- TiMo3 (Fm-3m): PET-OMAD-S (machine-learned potential) energy relative to the Immm structure 23.20 meV/atom